DFT results

Task: estimate the r2SCAN+rVV10 result for LuYGeAs [R3m].
Answer: calculated density 7.20 g/cm³, energy relative to competing phases 125 meV atom⁻¹, cohesive energy per atom 5.26 eV/atom and electronic density of states at the Fermi level N(E_F) 0.45 per eV per atom

Q: What does r2SCAN+rVV10 give for tetragonal ZnIn2P4 [I-42d, no. 122]?
A: The calculated density is 4.30 g/cm³ and the cohesive energy per atom is 3.26 eV/atom.

Task: estimate the r2SCAN+U result for monoclinic Ti2B3O8 [C2, no. 5].
Answer: calculated density 3.96 g/cm³ and energy relative to competing phases 57 meV atom⁻¹

Task: estimate the r2SCAN+rVV10 result for Rb4Pd [P-3m1].
Answer: calculated density 1.97 g/cm³, energy relative to competing phases 97 meV atom⁻¹ and cohesive energy per atom 1.46 eV/atom

Q: What does r2SCAN give for monoclinic Tl2La2Ag4ThTe8 [C2/m, no. 12]?
A: The calculated density is 7.03 g/cm³, the energy relative to competing phases is 3 meV atom⁻¹ and the cohesive energy per atom is 3.75 eV/atom.

Task: estimate the r2SCAN+rVV10 result for orthorhombic Cs2InSb2 [Cmcm, no. 63].
Answer: calculated density 4.64 g/cm³, energy relative to competing phases 24 meV atom⁻¹ and cohesive energy per atom 2.51 eV/atom

Q: What does optB86b-vdW give for trigonal In2Te3 [P-3m1, no. 164]?
A: The calculated density is 5.91 g/cm³, the energy relative to competing phases is 33 meV atom⁻¹ and the electronic density of states at the Fermi level N(E_F) is 0.01 per eV per atom.
Experiment gives In2Te3 (F-43m) a density of 5.75 g/cm³.

Q: What does r2SCAN give for cubic MnFeCo2 [Fm-3m, no. 225]?
A: The calculated density is 8.27 g/cm³, the energy relative to competing phases is 19 meV atom⁻¹, the cohesive energy per atom is 4.52 eV/atom and the electronic density of states at the Fermi level N(E_F) is 0.38 per eV per atom.

Task: estimate the r2SCAN+rVV10 result for rhombohedral BaSr2As [R-3m, no. 166].
Answer: calculated density 3.23 g/cm³, energy relative to competing phases 106 meV atom⁻¹, cohesive energy per atom 3.06 eV/atom and electronic density of states at the Fermi level N(E_F) 0.19 per eV per atom

Task: estimate the r2SCAN+rVV10 result for orthorhombic Y2TiO5 [Pnma].
Answer: calculated density 4.78 g/cm³, energy relative to competing phases -12 meV atom⁻¹ and cohesive energy per atom 7.27 eV/atom

Task: estimate the r2SCAN+rVV10 result for Ba4Bi2Cd2O10(O2) [Pm].
Answer: calculated density 7.23 g/cm³, energy relative to competing phases 76 meV atom⁻¹ and cohesive energy per atom 4.44 eV/atom

Task: estimate the r2SCAN result for monoclinic K2Ag2US4 [C2/m, no. 12].
Answer: calculated density 5.02 g/cm³, energy relative to competing phases -9 meV atom⁻¹ and cohesive energy per atom 3.99 eV/atom